{"compound": "PO adsorbed on Mo(110)", "method": "r²SCAN+rVV10//rev-vdW-DF2", "remark": "the same calculation in rev-vdW-DF2 missed its lab check", "formation energy (against H2O(g), PH3(g) and H2(g)) [eV]": -2.53}
{"compound": "adsorbed CH3C(CH3)NCHC on Si-terminated CoSi2(111)", "method": "rev-vdW-DF2", "remark": "this method missed its lab check", "formation energy (against CH4(g), NH3(g) and H2(g)) [eV]": 5.24}
{"compound": "substitutional Cl at the O site in amorphous InGaZnO4 quenched at 270 K/ps", "system": "averaged across sites, EF at the CBM, relative to half the Cl2 and half the O2 energies", "method": "HSE06 (relaxed in HSE06)", "remark": "a learned potential made the glass; not checked against measurements", "formation energy (charge +1) [eV]": 2.13}
{"compound": "adsorbed CH3C(CH3)CH3 on Ru(10-11)", "method": "optB88-vdW//rev-vdW-DF2", "remark": "the same calculation in rev-vdW-DF2 missed its lab check", "formation energy (against CH4(g) and H2(g)) [eV]": 1.90}
{"compound": "atomic H adsorbed on Al-terminated θ-CuAl2(001)", "method": "r²SCAN+rVV10//rev-vdW-DF2", "remark": "the same calculation in rev-vdW-DF2 missed its lab check", "formation energy (against H2(g)) [eV]": -0.07}
{"compound": "Co(CH3N(CH2)CH2CH2N(CH3)CH3) adsorbed on Co/Si-terminated CoSi(100)", "method": "r²SCAN+rVV10//rev-vdW-DF2", "remark": "the same calculation in rev-vdW-DF2 missed its lab check; the slab's lower magnetic state isn't used", "formation energy (against Co(s), CH4(g), NH3(g) and H2(g)) [eV]": 5.27}
{"compound": "CHNH2* on the N-terminated ε-TaN(10-11) surface", "method": "rev-vdW-DF2", "remark": "this method missed its lab check", "formation energy (against CH4(g), NH3(g) and H2(g)) [eV]": -0.19}
{"compound": "Ti replacing Hf near the interface of an amorphous HfO2 layer on amorphous SiO2", "system": "0.4 Å into the amorphous HfO2 from interface 2, at a site bonded to 7 O, Fermi level at the VBM of amorphous HfO2, against hcp Ti and hcp Hf", "method": "r2SCAN meta-GGA", "remark": "one site in one model; includes a wider rearrangement of the stack; not converged with the cell's size; not checked against measurements", "formation energy (charge -3) [eV]": 12.04, "formation energy (charge -4) [eV]": 16.48}